Calculated properties

Task: estimate the r2SCAN meta-GGA result for FeYSr2O6 (No. 225) (remark: not the ground state).
Answer: largest on-site spin moment 2.492 μ_B